First-principles data

With r2SCAN, we obtain for an isolated Ga solute atom in Mo₄N₃ [Imm2] an E_sol(Ga) of 1.21 eV, an enthalpy of solution of Ga at saturation of 1.96 eV and a volume change per Ga solute atom of 0.1 Å3.
With r2SCAN, we obtain for an isolated Ga solute atom in Co₆Si₂B [P6̄2m] an E_sol(Ga) of -0.12 eV, an enthalpy of solution of Ga at saturation of 0.26 eV and a volume change per Ga solute atom of 3.3 Å3.
With r2SCAN, we obtain for an isolated Ga solute atom in Y₂CuGe₃ [Fmmm] an E_sol(Ga) of -0.26 eV, an enthalpy of solution of Ga at saturation of -0.10 eV and a volume change per Ga solute atom of 1.0 Å3.
With r2SCAN, we obtain for an isolated Ga solute atom in Ti₄AlC₃ [P6₃/mmc] an E_sol(Ga) of -0.60 eV, an enthalpy of solution of Ga at saturation of 0.05 eV and a volume change per Ga solute atom of -1.0 Å3.
With r2SCAN, we obtain for an isolated Ga solute atom in hexagonal NbSi₂ an E_sol(Ga) of 0.06 eV, an enthalpy of solution of Ga at saturation of 0.20 eV and a volume change per Ga solute atom of 2.8 Å3.
With r2SCAN, we obtain for an isolated Ga solute atom in Mo₃B₂ [P4/mbm] an E_sol(Ga) of 0.44 eV, an enthalpy of solution of Ga at saturation of 1.18 eV and a volume change per Ga solute atom of -2.1 Å3.
With r2SCAN, we obtain for a dilute Ga solute in MgNiSi2 [P21/m] an E_sol(Ga) of 0.16 eV, an enthalpy of solution of Ga at saturation of 0.35 eV and a volume change per Ga solute atom of 3.1 Å3.
With r2SCAN, we obtain for an isolated Ga solute atom in W₂C [Pbcn] an E_sol(Ga) of 1.88 eV, an enthalpy of solution of Ga at saturation of 1.99 eV and a volume change per Ga solute atom of 0.0 Å3.